Simulation summary

Compound, Symmetry, System, experiment, Functional, Remark, Bulk modulus B0 [GPa]
YInAlN3, P3m1, -, -, SevenNet-0 (machine-learned potential), -, 181
trigonal ordered Cd0.25Mg0.25Zn0.5Se0.5S0.5, P3m1, 2 + 2 superlattice, -, PET-OMat-S+D3(BJ) (machine-learned potential), -, 59
orthorhombic PdCoSi2, Pmc2_1, -, -, PET-OMat-S (machine-learned potential), -, 166
orthorhombic ordered Hf0.5Zr0.5VSiGe, Pmm2, 1 + 1 superlattice, -, MACE-MPA-0 (machine-learned potential), doubtful: it relaxed to a cell whose proportions differ from the given one's by over 8%, 112
orthorhombic ordered AlSb0.5As0.5, Pmm2, 3 + 3 superlattice, -, PBE, -, 57
rhombohedral Hf3CN, R-3, -, -, PET-OMat-S (machine-learned potential), -, 193
Zr3Nb3Hg2, R-3, 2 + 2 superlattice, -, SevenNet-0 (machine-learned potential), -, 110
CrNi3, Pmmn, -, -, MACE-MPA-0 (machine-learned potential), not the ground state, 201
Hf6AlSn, Pm-3, -, -, PET-OMat-S (machine-learned potential), -, 106
monoclinic CoPdPtNi2, Pc, 2 + 2 superlattice, -, EAM (force field), -, 190
Hf2SiGeO8, Cmmm, 1 + 1 superlattice, -, SevenNet-l3i5 (machine-learned potential), -, 224
zinc-blende GaP, -, -, bulk modulus = 88.3 GPa, GFN1-xTB (tight binding), -, 69
SrPdPt, P-4m2, 2 + 2 superlattice, -, PET-OMat-S (machine-learned potential), -, 95
trigonal ordered LiTa0.5Nb0.5NCl, P3m1, 2 + 2 superlattice, -, PET-MAD-S 1.6 (machine-learned potential), -, 69
trigonal ordered CoCuAl0.5In0.5, P3m1, 1 + 1 superlattice, -, SevenNet-0 (machine-learned potential), -, 132
Zr2NbNiSi4, Pm, -, -, PET-OMat-S (machine-learned potential), -, 145
tetragonal MnFeCo2Ni2, P4mm, 1 + 1 superlattice, -, PET-OMat-S (machine-learned potential), -, 88
hexagonal YAgMg, P6_3/mmc, -, -, PET-MAD-S 1.6 (machine-learned potential), -, 53
Cd3STeSe, Pmm2, 1 + 1 superlattice, -, PET-OMAD-S+D3(BJ) (machine-learned potential), -, 54
tetragonal Mg2CdAs2, P-4m2, -, -, MACE-MPA-0 (machine-learned potential), -, 53
orthorhombic ordered K2AgAs0.5P0.5, Amm2, 1 + 1 superlattice, -, PET-OMAD-S (machine-learned potential), -, 22
cubic MgInNb6, Pm-3, 1 + 1 superlattice, -, PET-MAD-S 1.6 (machine-learned potential), -, 133
tetragonal ordered Mg0.25Cd0.25Zn0.5O, P4/mmm, 1 + 1 superlattice, -, LDA, -, 182
Al2PBr, Pmn21, -, -, SevenNet-0 (machine-learned potential), -, 21